First-principles data

F at the Σ5 (001) twist grain boundary in fcc Cu (substituting for Cu, 3.13 solute atoms per nm²) was studied in r²SCAN (remark: the solute changed the boundary's structure), where its d_min(F-Cu) equals 2.02 Å, its Bader partial charge on the F solute equals -0.77 e and its segregation-induced normal expansion of the grain boundary, relative to the undecorated boundary equals -0.02 Å.